formula & symmetry & case & theory & remark & result & experimental value \\
\hline
As2TeS2 & Cc, No. 9 & - & hybrid DFT (HSE06) & - & calculated minimum direct energy gap 0.97 eV; calculated band gap including spin-orbit coupling 0.86 eV & - \\
CaMn(PO4)2 & C2/m, No. 12 & - & r2SCAN+U & - & G 63 GPa; elastic modulus (E) 153 GPa & - \\
Ga2SnO3 & C2/m & - & r2SCAN+rVV10 & - & mass density 6.32 g/cc; energy above the convex hull of competing phases 57 meV/atom; crystal binding energy relative to isolated atoms 4.75 eV/atom; D(E_F) 0.08 per eV per atom & - \\
Zr2Ir3Pt3 intermetallic & P4mm, No. 99 & - & DFT (r2SCAN) & - & net magnetization 0.00 Bohr magnetons per atom & - \\
Y3Ni2Al3O12 & Ia-3d & - & DFT (r2SCAN) & - & volume per atom 11.2 Å^3/atom & - \\
Y2GeS & I41/amd, No. 141 & - & G0W0 from HSE06 with spin-orbit coupling & - & signed inversion gap at the G0W0 level (negative when bands are inverted) 0.66 eV; energy margin of the topological classification (G0W0) 0.66 eV; lasting inversion energy from one-shot GW 0.66 eV & - \\
KTcAs & P4/nmm & - & r2SCAN+rVV10 & the magnetic order is undecided & maximum local moment m_max 0.72 μ_B; magnetization 0.00 T; absolute DOS spin polarization at E_F 0.00 %; energy by which FM order is favored over the best competing order -1 meV per magnetic atom & - \\
MoSiO5 & P21, No. 4 & - & r2SCAN+rVV10 & - & formation energy from the elements -2.48 eV/atom & - \\
vanadium oxide (V3O4) & C2/c, No. 15 & - & hybrid DFT (HSE06) & - & HSE06 mean altermagnetic band splitting 0.047 eV & - \\
lanthanum manganese hafnium oxide (LaMnHfO5) & C2, No. 5 & - & r2SCAN+U & - & volume per atom 12.3 Å^3/atom & - \\
Ta2NiO4Se2 & Pm, No. 6 & - & r2SCAN+rVV10 & - & formation energy from the elements -2.12 eV/atom & - \\
Zr3Co intermetallic & Cmcm, No. 63 & (041) slab & DFT (r2SCAN) & - & specific surface energy 1.74 J/m² & - \\
nickel aluminum silicide (Ni2Al2Si) & P-3m1, No. 164 & - & DFT (r2SCAN) & - & mass density 5.13 g/cc; energy above the convex hull of competing phases 15 meV/atom; crystal binding energy relative to isolated atoms 4.82 eV/atom; D(E_F) 0.24 per eV per atom & - \\
scandium palladium boride (ScPdB) & Fmmm, No. 69 & - & DFT (r2SCAN) & - & net magnetization 0.00 Bohr magnetons per atom & - \\
Sn & P-4m2 & - & r2SCAN+rVV10 & - & mass density 5.96 g/cc; crystal binding energy relative to isolated atoms 3.32 eV/atom; D(E_F) 0.474 per eV per atom & Sn (I41/amd): cohesive energy 3.13 eV per atom (0 K); Sn (β (white), I41/amd): density 7290 kg/m³ (293 K) \\
Sc2MnAlBi intermetallic & P21, No. 4 & - & r2SCAN+rVV10 & - & mass density 5.86 g/cc; energy above the convex hull of competing phases 77 meV/atom; crystal binding energy relative to isolated atoms 4.15 eV/atom; D(E_F) 0.49 per eV per atom & - \\